{"compound": "amorphous Ga-Zn oxide (Ga:Zn = 5:1)", "system": "Ga atom (neighbours O at 1.82, 1.85 and 1.86 Å; H at 1.60 Å; nearest metal Zn at 3.10 Å; 1.6 Å from the defect) at an O vacancy holding one H (charge +1; as H on metal; the missing O was bonded to 2 Ga and 2 Zn; nearest metals Ga at 1.9 Å, Zn at 2.0 Å, Zn at 2.3 Å, Ga at 2.4 Å and Ga at 3.2 Å)", "method": "r2SCAN", "remark": "not checked against measurements; a learned potential made the glass; without the cell's charged background, about 0.2 eV higher per unit of positive charge; with the core hole its sign may differ", "Ga 1s BE shift (initial state only) vs. mean Ga BE of the defect-free film [eV]": 0.44, "Ga 1s BE shift (initial state only, same atom, defective minus pristine) [eV]": 0.25}
{"compound": "amorphous Ga2O3", "system": "Ga atom (bonded to 4 O; 3.92 Å from the defect) at interstitial H (charge +1; as a hydroxyl; nearest metals Ga at 2.3 Å, Ga at 2.4 Å, Ga at 2.5 Å, Ga at 2.7 Å and Ga at 3.1 Å)", "method": "r2SCAN", "remark": "not checked against measurements; a learned potential made the glass; without the cell's charged background, about 0.2 eV higher per unit of positive charge; with the core hole its sign may differ", "Ga 1s BE shift (initial state only) vs. mean Ga BE of the defect-free film [eV]": 0.35, "Ga 1s BE shift (initial state only, same atom, defective minus pristine) [eV]": -0.11}
{"compound": "amorphous phase of In-Ga-Zn-O with 1:4:1 cation stoichiometry", "system": "Ga atom (neighbours O at 1.82, 1.87 and 1.94 Å; H at 1.56 Å; nearest metal Zn at 3.02 Å; 1.56 Å from the defect) at an O vacancy holding two H (charge +2; as one H on metal and a hydroxyl; the missing O was bonded to 3 Ga; nearest metals Ga at 1.8 Å, Ga at 2.4 Å, Ga at 2.8 Å, Ga at 2.9 Å and Ga at 3.1 Å)", "method": "r2SCAN", "remark": "not checked against measurements; a learned potential made the glass; without the cell's charged background, about 0.2 eV higher per unit of positive charge; with the core hole its sign may differ", "Ga 1s BE shift (initial state only) vs. mean Ga BE of the defect-free film [eV]": 0.10, "Ga 1s BE shift (initial state only, same atom, defective minus pristine) [eV]": -0.14}
{"compound": "amorphous In-Ga mixed oxide with a molar In-to-Ga ratio of 1:2", "system": "Ga atom (bonded to 5 O; to 4 O without the defect; 2.71 Å from the defect) at interstitial H (charge +1; as a hydroxyl; nearest metals Ga at 2.3 Å, In at 2.5 Å, In at 2.5 Å, Ga at 2.7 Å and Ga at 2.9 Å)", "method": "r2SCAN", "remark": "not checked against measurements; a learned potential made the glass; without the cell's charged background, about 0.2 eV higher per unit of positive charge; with the core hole its sign may differ", "Ga 1s BE shift (initial state only) vs. mean Ga BE of the defect-free film [eV]": 0.20, "Ga 1s BE shift (initial state only, same atom, defective minus pristine) [eV]": 0.10}
{"compound": "amorphous phase of In-Ga-Zn-O with 1:1:2 cation stoichiometry", "system": "Ga atom (bonded to 4 O; 3.32 Å from the defect) at an O vacancy holding one H (charge +1; as H on metal; the missing O was bonded to 1 In, 1 Ga and 2 Zn; nearest metals Zn at 1.6 Å, In at 2.0 Å, Ga at 2.5 Å, Zn at 3.1 Å and Zn at 3.3 Å)", "method": "r2SCAN", "remark": "not checked against measurements; a learned potential made the glass; includes a lasting rearrangement of the glass; without the cell's charged background, about 0.2 eV higher per unit of positive charge; with the core hole its sign may differ", "Ga 1s BE shift (initial state only) vs. mean Ga BE of the defect-free film [eV]": 0.41, "Ga 1s BE shift (initial state only, same atom, defective minus pristine) [eV]": 0.10}
{"compound": "amorphous InGaZnO₄ (a-InGaZnO₄)", "system": "Ga atom (bonded to 4 O; 3.24 Å from the defect) at an O vacancy holding one H (charge -1; as H on metal; the missing O was bonded to 2 Ga and 1 Zn; nearest metals Zn at 1.6 Å, Ga at 1.8 Å, Ga at 1.9 Å, Zn at 3.2 Å and In at 3.3 Å)", "method": "r2SCAN", "remark": "not checked against measurements; a learned potential made the glass; it may ionize in a larger cell; metals trap two of the electrons, and in HSE06 such forms are almost never as stable as charge +1; without the cell's charged background, about 0.2 eV higher per unit of positive charge; with the core hole its sign may differ", "Ga 1s BE shift (initial state only) vs. mean Ga BE of the defect-free film [eV]": -0.28, "Ga 1s BE shift (initial state only, same atom, defective minus pristine) [eV]": 0.01}
{"compound": "amorphous In-Ga mixed oxide with a molar In-to-Ga ratio of 1:1", "system": "Ga atom (neighbours O at 1.86, 1.88, 1.90, 1.98 and 1.98 Å; nearest metal Ga at 2.88 Å; 3.92 Å from the defect) at an O vacancy (charge +2; the missing O was bonded to 2 In and 1 Ga; nearest metals In at 2.1 Å, In at 2.7 Å, Ga at 3.0 Å, Ga at 3.1 Å and Ga at 3.2 Å)", "method": "r2SCAN", "remark": "not checked against measurements; a learned potential made the glass; includes a lasting rearrangement of the glass; without the cell's charged background, about 0.2 eV higher per unit of positive charge; with the core hole its sign may differ", "Ga 1s BE shift (initial state only) vs. mean Ga BE of the defect-free film [eV]": -0.36, "Ga 1s BE shift (initial state only, same atom, defective minus pristine) [eV]": -0.23}
{"compound": "amorphous Ga-Zn mixed oxide with a molar Ga-to-Zn ratio of 1:1", "system": "Ga atom (bonded to 4 O; 3.36 Å from the defect) at interstitial H (charge -1; as H on metal; nearest metals Ga at 1.6 Å, Ga at 2.2 Å, Ga at 3.0 Å, Zn at 3.1 Å and Zn at 3.3 Å)", "method": "r2SCAN", "remark": "not checked against measurements; a learned potential made the glass; usually not the lowest form at this charge; without the cell's charged background, about 0.2 eV higher per unit of positive charge; with the core hole its sign may differ", "Ga 1s BE shift (initial state only) vs. mean Ga BE of the defect-free film [eV]": 0.05, "Ga 1s BE shift (initial state only, same atom, defective minus pristine) [eV]": -0.05}
{"compound": "amorphous phase of In-Ga-Zn-O with 2:2:1 cation stoichiometry", "system": "Ga atom (bonded to 4 O; 3.86 Å from the defect) at interstitial H (charge +1; as a hydroxyl; nearest metals Ga at 2.4 Å, In at 2.5 Å, Ga at 2.7 Å, Ga at 2.8 Å and In at 3.2 Å)", "method": "r2SCAN", "remark": "not checked against measurements; a learned potential made the glass; without the cell's charged background, about 0.2 eV higher per unit of positive charge; with the core hole its sign may differ", "Ga 1s BE shift (initial state only) vs. mean Ga BE of the defect-free film [eV]": -0.27, "Ga 1s BE shift (initial state only, same atom, defective minus pristine) [eV]": -0.07}
{"compound": "amorphous phase of In-Ga-Zn-O with 1:3:2 cation stoichiometry", "system": "Ga atom (bonded to 4 O; 3.56 Å from the defect) at an O vacancy holding two H (charge +2; as one H on metal and a hydroxyl; the missing O was bonded to 1 In, 1 Ga and 2 Zn; nearest metals Ga at 1.7 Å, Zn at 2.1 Å, Zn at 2.3 Å, In at 2.8 Å and Ga at 3.5 Å)", "method": "r2SCAN", "remark": "not checked against measurements; a learned potential made the glass; without the cell's charged background, about 0.2 eV higher per unit of positive charge; with the core hole its sign may differ", "Ga 1s BE shift (initial state only) vs. mean Ga BE of the defect-free film [eV]": 0.32, "Ga 1s BE shift (initial state only, same atom, defective minus pristine) [eV]": -0.04}
{"compound": "amorphous phase of In-Ga-Zn-O with 1:2:1 cation stoichiometry", "system": "Ga atom (bonded to 4 O; to 5 O without the defect; 2.49 Å from the defect) at an O vacancy (charge 0; the missing O was bonded to 1 In, 2 Ga and 1 Zn; nearest metals In at 1.4 Å, Ga at 1.8 Å, Zn at 2.5 Å, Ga at 2.5 Å and Ga at 3.5 Å)", "method": "r2SCAN", "remark": "not checked against measurements; a learned potential made the glass; with the core hole its sign may differ", "Ga 1s BE shift (initial state only) vs. mean Ga BE of the defect-free film [eV]": 0.05, "Ga 1s BE shift (initial state only, same atom, defective minus pristine) [eV]": 0.25}
{"compound": "amorphous In-Ga-Zn oxide (In:Ga:Zn = 3:1:1)", "system": "Ga atom (bonded to 4 O; to 5 O without the defect; 2.42 Å from the defect) at an O vacancy (charge 0; the missing O was bonded to 1 In and 2 Ga; nearest metals Ga at 1.6 Å, In at 1.7 Å, Ga at 2.4 Å, Zn at 2.6 Å and In at 3.4 Å)", "method": "r2SCAN", "remark": "not checked against measurements; a learned potential made the glass; with the core hole its sign may differ", "Ga 1s BE shift (initial state only) vs. mean Ga BE of the defect-free film [eV]": -0.04, "Ga 1s BE shift (initial state only, same atom, defective minus pristine) [eV]": 0.15}
{"compound": "amorphous Ga-Zn mixed oxide with a molar Ga-to-Zn ratio of 1:2", "system": "Ga atom (bonded to 5 O; 2.57 Å from the defect) at interstitial H (charge -1; as a hydroxyl; nearest metals Ga at 2.3 Å, Ga at 2.5 Å, Ga at 2.6 Å, Zn at 3.1 Å and Zn at 3.1 Å)", "method": "r2SCAN", "remark": "not checked against measurements; a learned potential made the glass; metals trap two of the electrons, and in HSE06 such forms are almost never as stable as charge +1; without the cell's charged background, about 0.2 eV higher per unit of positive charge; with the core hole its sign may differ", "Ga 1s BE shift (initial state only) vs. mean Ga BE of the defect-free film [eV]": 0.13, "Ga 1s BE shift (initial state only, same atom, defective minus pristine) [eV]": 0.02}
{"compound": "amorphous In-Ga-Zn oxide (In:Ga:Zn = 5:1:3)", "system": "Ga atom (bonded to 4 O; 3.04 Å from the defect) at interstitial H (charge +1; as a hydroxyl; nearest metals Zn at 2.3 Å, In at 2.6 Å, In at 2.7 Å, In at 2.7 Å and Zn at 3.0 Å)", "method": "r2SCAN", "remark": "not checked against measurements; a learned potential made the glass; without the cell's charged background, about 0.2 eV higher per unit of positive charge; with the core hole its sign may differ", "Ga 1s BE shift (initial state only) vs. mean Ga BE of the defect-free film [eV]": 0.35, "Ga 1s BE shift (initial state only, same atom, defective minus pristine) [eV]": 0.15}
{"compound": "amorphous In-Ga-Zn oxide (In:Ga:Zn = 2:3:1)", "system": "Ga atom (bonded to 5 O; 2.37 Å from the defect) at interstitial H (charge +1; as a hydroxyl; nearest metals Ga at 2.4 Å, Ga at 2.7 Å, In at 2.7 Å, Zn at 2.8 Å and Ga at 2.9 Å)", "method": "r2SCAN", "remark": "not checked against measurements; a learned potential made the glass; without the cell's charged background, about 0.2 eV higher per unit of positive charge; with the core hole its sign may differ", "Ga 1s BE shift (initial state only) vs. mean Ga BE of the defect-free film [eV]": -0.23, "Ga 1s BE shift (initial state only, same atom, defective minus pristine) [eV]": 0.24}
{"compound": "amorphous In-Ga mixed oxide with a molar In-to-Ga ratio of 1:5", "system": "Ga atom (bonded to 4 O; 3.93 Å from the defect) at an O vacancy (charge 0; the missing O was bonded to 1 In and 2 Ga; nearest metals In at 1.5 Å, Ga at 1.8 Å, Ga at 2.5 Å, Ga at 3.4 Å and Ga at 3.7 Å)", "method": "r2SCAN", "remark": "not checked against measurements; a learned potential made the glass; with the core hole its sign may differ", "Ga 1s BE shift (initial state only) vs. mean Ga BE of the defect-free film [eV]": -0.09, "Ga 1s BE shift (initial state only, same atom, defective minus pristine) [eV]": -0.31}
{"compound": "amorphous phase of In-Ga-Zn-O with 4:2:3 cation stoichiometry", "system": "Ga atom (bonded to 5 O; 3.75 Å from the defect) at an O vacancy (charge +2; the missing O was bonded to 1 In, 1 Ga and 1 Zn; nearest metals Zn at 2.0 Å, Ga at 2.5 Å, In at 2.5 Å, Zn at 3.2 Å and Ga at 3.6 Å)", "method": "r2SCAN", "remark": "not checked against measurements; a learned potential made the glass; without the cell's charged background, about 0.2 eV higher per unit of positive charge; with the core hole its sign may differ", "Ga 1s BE shift (initial state only) vs. mean Ga BE of the defect-free film [eV]": 0.20, "Ga 1s BE shift (initial state only, same atom, defective minus pristine) [eV]": 0.20}
{"compound": "amorphous Ga-Zn mixed oxide with a molar Ga-to-Zn ratio of 2:1", "system": "Ga atom (bonded to 4 O; 2.20 Å from the defect) at interstitial H (charge +1; as a hydroxyl; nearest metals Ga at 2.2 Å, Ga at 2.3 Å, Ga at 2.6 Å, Ga at 2.8 Å and Ga at 3.4 Å)", "method": "r2SCAN", "remark": "not checked against measurements; a learned potential made the glass; without the cell's charged background, about 0.2 eV higher per unit of positive charge; with the core hole its sign may differ", "Ga 1s BE shift (initial state only) vs. mean Ga BE of the defect-free film [eV]": -0.18, "Ga 1s BE shift (initial state only, same atom, defective minus pristine) [eV]": 0.34}
{"compound": "amorphous phase of In-Ga-Zn-O with 1:1:4 cation stoichiometry", "system": "Ga atom (neighbours O at 1.81, 1.87 and 1.89 Å; H at 1.53 Å; nearest metal Ga at 3.04 Å; 1.53 Å from the defect) at interstitial H (charge -1; as H on metal; nearest metals Ga at 1.5 Å, In at 2.3 Å, Zn at 2.5 Å, Zn at 2.5 Å and Zn at 3.1 Å)", "method": "r2SCAN", "remark": "not checked against measurements; a learned potential made the glass; usually not the lowest form at this charge; includes a lasting rearrangement of the glass; without the cell's charged background, about 0.2 eV higher per unit of positive charge; with the core hole its sign may differ", "Ga 1s BE shift (initial state only) vs. mean Ga BE of the defect-free film [eV]": -0.20, "Ga 1s BE shift (initial state only, same atom, defective minus pristine) [eV]": -0.14}
{"compound": "amorphous phase of In-Ga-Zn-O with 5:1:6 cation stoichiometry", "system": "Ga atom (with a share of the trapped electrons; neighbours O at 1.86, 1.89 and 1.90 Å; nearest metal In at 2.59 Å; 1.49 Å from the defect) at an O vacancy (charge 0; the missing O was bonded to 2 In and 1 Ga; nearest metals Ga at 1.5 Å, In at 1.8 Å, Zn at 3.2 Å, In at 3.3 Å and Zn at 3.4 Å)", "method": "r2SCAN", "remark": "not checked against measurements; a learned potential made the glass; includes a lasting rearrangement of the glass; with the core hole its sign may differ", "Ga 1s BE shift (initial state only) vs. mean Ga BE of the defect-free film [eV]": 0.03, "Ga 1s BE shift (initial state only, same atom, defective minus pristine) [eV]": -0.18}
{"compound": "amorphous phase of In-Ga-Zn-O with 2:1:2 cation stoichiometry", "system": "Ga atom (bonded to 5 O; 2.60 Å from the defect) at interstitial H (charge -1; as a hydroxyl; nearest metals Ga at 2.5 Å, Ga at 2.6 Å, Zn at 2.7 Å, Zn at 2.7 Å and Zn at 3.0 Å)", "method": "r2SCAN", "remark": "not checked against measurements; a learned potential made the glass; it may ionize in a larger cell; metals trap two of the electrons, and in HSE06 such forms are almost never as stable as charge +1; includes a lasting rearrangement of the glass; without the cell's charged background, about 0.2 eV higher per unit of positive charge; with the core hole its sign may differ", "Ga 1s BE shift (initial state only) vs. mean Ga BE of the defect-free film [eV]": 0.09, "Ga 1s BE shift (initial state only, same atom, defective minus pristine) [eV]": 0.17}
{"compound": "amorphous In-Ga oxide (In:Ga = 2:1)", "system": "Ga atom (bonded to 5 O; 2.41 Å from the defect) at interstitial H (charge -1; as a hydroxyl; nearest metals Ga at 2.4 Å, In at 2.5 Å, Ga at 2.6 Å, In at 2.6 Å and In at 2.7 Å)", "method": "r2SCAN", "remark": "not checked against measurements; a learned potential made the glass; metals trap two of the electrons, and in HSE06 such forms are almost never as stable as charge +1; without the cell's charged background, about 0.2 eV higher per unit of positive charge; with the core hole its sign may differ", "Ga 1s BE shift (initial state only) vs. mean Ga BE of the defect-free film [eV]": 0.38, "Ga 1s BE shift (initial state only, same atom, defective minus pristine) [eV]": 0.33}
{"compound": "amorphous phase of In-Ga-Zn-O with 3:1:2 cation stoichiometry", "system": "Ga atom (bonded to 4 O; 3.84 Å from the defect) at interstitial H (charge +1; as a hydroxyl; nearest metals Zn at 2.5 Å, In at 2.5 Å, Zn at 2.7 Å, In at 2.8 Å and Ga at 3.5 Å)", "method": "r2SCAN", "remark": "not checked against measurements; a learned potential made the glass; includes a lasting rearrangement of the glass; without the cell's charged background, about 0.2 eV higher per unit of positive charge; with the core hole its sign may differ", "Ga 1s BE shift (initial state only) vs. mean Ga BE of the defect-free film [eV]": 0.23, "Ga 1s BE shift (initial state only, same atom, defective minus pristine) [eV]": 0.18}